Calculated properties

hydroxylated monoclinic HfO2(-111), with 2.3 terminal OH and 2.3 bridging OH per nm², C atom (bonded to 3 F and C; one of 2 alike) of intact adsorbed hexafluoroacetylacetone (enol), coverage 0.76 per nm² by r²SCAN ΔSCF on r²SCAN+rVV10 geometries (remark: not checked against measurements; at best metastable, as a reacted form is lower; a bond of the surface opens) → ΔE<sub>B</sub>(C 1s) relative to the free Hhfac molecule's C bonded to 3 F and C (non-H neighbours at 1.34, 1.34, 1.34 and 1.52 Å) -1.60 eV, initial-state part of the C 1s shift (relative to C bonded to 3 F and C in gaseous Hhfac, 1.34, 1.34, 1.34 and 1.52 Å from its heavy neighbours) -0.34 eV, final-state (screening) part of the C 1s shift (relative to C bonded to 3 F and C in gaseous Hhfac, 1.34, 1.34, 1.34 and 1.52 Å from its heavy neighbours) -1.26 eV
α-cristobalite SiO<sub>2</sub>(101) surface with 4.9 single silanol groups per nm², C atom (in C6H17N2OZr; bonded to 3 H and C; one of 2 alike) of the adsorbed product of the step O-Zr(NEtMe)3* + H2O → O-Zr(NEtMe)2(OH)* + HNEtMe (earlier: Zr(NEtMe)4 binds at O-H and loses NEtMe as HNEtMe), adsorbate coverage of 0.61 per nm² by r²SCAN ΔSCF on r²SCAN+rVV10 geometries (remark: not checked against measurements; the product may have lower forms) → core-level C 1s binding-energy shift (relative to C bonded to 3 H and C in gaseous Zr(NEtMe)4) -0.38 eV, initial-state part of the C 1s shift (relative to C bonded to 3 H and C in gaseous Zr(NEtMe)4) 0.23 eV, final-state (screening) part of the C 1s shift (relative to C bonded to 3 H and C in gaseous Zr(NEtMe)4) -0.61 eV